Li3YS3 (No. 148)
functional: HSE06
computed least direct gap: 4.32 eV
computed band gap with spin-orbit coupling: 3.97 eV

Rh5Ge3 (No. 55)
functional: r2SCAN
shear modulus: 61.0 GPa
Young's modulus: 165 GPa
Poisson ratio: 0.35
density: 10.7 g/cm³
hydrostatic bulk modulus: 172 GPa
universal anisotropy index: 0.79
observed: density 11.6 g/cm³ (orthorhombic, pycnometric)

C14H15N3 (No. 2)
functional: r²SCAN+rVV10
energy of formation: 0.02 eV/atom

Sr2RhCu (No. 160)
functional: r²SCAN+rVV10
mean Bader basin volume (Sr): 34.8 Å³
mean Bader basin volume (Rh): 31.5 Å³
mean Bader basin volume (Cu): 21.2 Å³

NaAcCl4 (I41/amd)
functional: r²SCAN+rVV10
nearest neighbours (Ac–Cl): 2.99 Å
nearest neighbours (Na–Cl): 3.00 Å

Pd12Pt3Cu (No. 123)
functional: r2SCAN
sizes of spin moments (with spin-orbit coupling, Pd): 0.25 μB
sizes of spin moments (with spin-orbit coupling, Pt): 0.26 μB
net spin moment (with spin-orbit coupling): 3.71 μB per formula unit

YPdGe2 (No. 63)
functional: r2SCAN
states at the Fermi level per eV per atom of its element (Y 4d): 0.40
states at the Fermi level per eV per atom of its element (Pd 4d): 0.18
states at the Fermi level per eV per atom of its element (Ge 4s): 0.048
states at the Fermi level per eV per atom of its element (Ge 4p): 0.22

Rh3Bi (No. 221)
functional: r2SCAN
electrons per atom (filled shells, Rh 4d): 8.3
band centre from the Fermi level (filled shells, Rh 4d): -2.28 eV
electrons per atom (filled shells, Bi 6s): 1.7
band centre from the Fermi level (filled shells, Bi 6s): -11.39 eV
electrons per atom (filled shells, Bi 6p): 2.9
band centre from the Fermi level (filled shells, Bi 6p): -4.72 eV